Computed values

GGA-PBE predicts that the (001) surface of Al2SiO5 in Cmcm (9.1 Å film) has a valence band maximum below the vacuum level of 7.91 eV.

GGA-PBEsol predicts that a (11-20) film of Y2ScAlO6 (about 8 Å thick, with S for the outermost O) has a valence band maximum below the vacuum level of 7.19 eV.

LDA predicts that the (110) surface of zinc-blende GaSb in F-43m (4.3 Å film) has a valence band maximum below the vacuum level of 4.93 eV. When it is measured, the ionisation energy is 4.76 eV (single crystal, (110) face, photoelectric threshold).

HSE06@PBE predicts that an atomically thin sheet of InGaTe2 (remark: doubtful) has a valence band maximum below the vacuum level of 5.74 eV.

LDA predicts that the Pb2SSe(11-20) surface in P3m1, No. 156 (slab thickness = 10.4 Å) has a valence band maximum below the vacuum level of 4.69 eV.

RPBE+D3 gives an atomically thin sheet of 4H-SnSe2 in P63mc, No. 186 (1 ML) a valence band maximum below the vacuum level of 5.96 eV.

HSE06@PBE gives an atomically thin sheet of InGa2Se3 in Cm, No. 8 (1 ML) (remark: doubtful) a valence band maximum below the vacuum level of 6.17 eV.

PW91+SOC gives the (110) surface of zinc-blende SiGe in F-43m (11.8 Å film, hydrogen-capped) a valence band maximum below the vacuum level of 4.51 eV.